## gas-phase dissociative electron attachment e⁻ + SnCl2(NMe2) → SnCl(NMe2) + Cl⁻
B2GP-PLYP-D3(BJ)//ωB97X-D3(BJ) results
remark: not checked against measurements
thermochemical threshold Eth(0 K): -1.41 eV

## Nb2C (P-3m1), r2SCAN structure
PBEsol results
remark: the lattice has imaginary phonons at 295 K in one or more functionals
(ρ₀λ)_a, constant mean free path: 20.4 ×10⁻¹⁶ Ω m²
resistivity–mean free path product for transport along c, constant-λ approximation: 19.9 ×10⁻¹⁶ Ω m²
ρλ product (constant mean free path, from the direction-averaged conductivity): 20.2 ×10⁻¹⁶ Ω m²

## InGaZnO4 in the amorphous state, O atom (bonded to 3 In at 2.06 to 2.13 Å), defect-free, quenched sample 7
r2SCAN results
remark: such values missed their lab check; a learned potential made the glass; the sign means little, as η is near 1
C_Q(¹⁷O): 4.79 MHz
asymmetry ηQ of the quadrupole coupling tensor: 0.91

## yttrium-doped Hf0.5Zr0.5O2 in the polar Pca2_1 phase, Y on 6.25% of cation sites with compensating V_O on 1.56% of O sites, (111) film at 0% biaxial strain, one quasi-random Hf15Zr15Y2O63 cell, uniform polarization reversal with oxygen crossing the cation planes, through Pbcm
LDA results
remark: the same calculation in r2SCAN+rVV10 missed its lab check; real films switch at far lower fields
Ec,int from the path's maximum slope, forward direction: 18.7 MV/cm
backward-switching intrinsic Ec, from the steepest gradient of the energy–polarization path: 17.4 MV/cm

## (0001)-oriented β-Si3N4 with 6.0 NH2 and 6.0 NH surface species per nm², loss peak (mostly the scissor of NH2 bonded to Si) in the infrared difference spectrum (after less before, reacting groups only, field normal to the surface, 20 cm-1 line width) of the step Mo(CO)6 → Mo(CO)5* + CO, 1.5 nm² cell
r2SCAN+rVV10 results
remark: not checked against measurements; the product may have lower forms
loss of infrared intensity per cell, expressed as that of a single line of equal height: 100 km/mol

## (3OH + H2O)/GaN(0001) with one adsorbate on each top-layer Ga, Cl atom (in ClMoO2; bonded to Mo; accepting an H bond from O) of the adsorbed product of the step O-H* + MoO2Cl2 → O-MoO2Cl* + HCl, coverage 0.95 per nm²
r2SCAN on r2SCAN+rVV10 geometries results
remark: the slab has an unscreened polarization field; the surface is metastable, as it has a lower form; the product may have lower forms
net Bader charge of the chlorine atom in the ground state: -0.60 e
Q_Bader of Cl (final state, incl. core-hole charge): 0.08 e
core-hole-induced increase in the adsorbate's Bader electron count (overestimates CT): 0.24

## aqueous wet-etch step in which two HF together break the Si-O bond of the SiO2 model Si(OH)3-OSiH3, 3 further explicit waters, etchant at 1 mol/L, its parts already together, associative path
DLPNO-CCSD(T)/CBS//B3LYP-D4 plus ωB97M-V/SMD solvation results
remark: this method missed its lab check
Gibbs energy change ΔG for forming the prereaction complex from the separated reactants at 25 °C: 29.6 kJ mol⁻¹
Gibbs energy of activation for TS1 measured from the separated reactants (Si-F formation and H transfer, 25 °C): 66.6 kJ mol⁻¹
G(first intermediate, adduct) − G(separated reactants) at 25 °C: 50.7 kJ mol⁻¹
free energy at 25 °C of the second activated complex (3 hydrogen transfers) relative to the sum of the individual reactant free energies: 59.2 kJ mol⁻¹
G(INT2, adduct) − G(separated reactants) at 25 °C: 44.8 kJ mol⁻¹
free energy of the product complex with respect to the isolated reactants at 25 °C: 11.2 kJ mol⁻¹

## (101) face of alpha-cristobalite SiO2 carrying 4.9 hydroxyls per square nanometre as single silanols, Cl atom (in AlClHO; bonded to Al) of the adsorbed product of the step O-AlCl2* + H2O → O-AlCl(OH)* + HCl (earlier: AlCl3 monomer binds at O-H and loses Cl as HCl), coverage 0.61 per nm²
HSE06 ΔSCF on r2SCAN+rVV10 geometries results
remark: not checked against measurements; the product may have lower forms
Cl 2p3/2 core-electron binding energy shift (ΔCEBE) relative to Cl bound to Al in an isolated AlCl3 molecule: -1.29 eV

## initially bare NiAl(110), after adsorbing 13.0 S per nm², 0.92 nm² cell
r2SCAN+rVV10 results
remark: a rebuilt layer, which a real surface needn't reach
mean Bader charge on the unmodified surface, lifted Al bonded to 4 added S: 1.51 e
average Bader atomic charge after the modification, for lifted surface Al bonded to 4 of the added S: 2.34 e

## Ru(0001) with a (2×2) overlayer of 0.25 ML O in hcp hollow sites, reaction MoF6 → MoF5* + F*, 1.01 nm² cell
rev-vdW-DF2//r2SCAN+rVV10 results
remark: not checked against measurements; a structure isn't fully relaxed
reaction energy with the products still adsorbed and the surface annealed, referenced to the separated reactants: -1.47 eV

## gaseous silanol (SiH3(OH)), O atom (bonded to H and Si), isolated molecule
r2SCAN ΔSCF on r2SCAN+rVV10 geometries results
vacuum-referenced O 1s core-level binding energy calibrated against one experimental peak: 539.01 eV
oxygen 1s core-electron binding energy shift (ΔCEBE) from O bonded to 2 H in gaseous H2O: -0.89 eV
initial-state part of BE(O 1s) − BE(1s of O bonded to 2 H in H2O gas): 0.10 eV
electronic relaxation part of the oxygen 1s XPS shift, referenced to O attached to 2 H in H2O vapour: -0.99 eV

## Cu(100) + 11.8 N/nm² (adsorbed on the bare surface), reaction 1/2 N2(g) → N(surface), 1.01 nm² cell
r2SCAN+rVV10 results
remark: this method missed its lab check; the slab may be too thin
ΔEr averaged over coverage from 0 to this value: 0.57 eV
average ΔE of reaction over the coverage range from 7.9 per nm² to the present coverage: 1.60 eV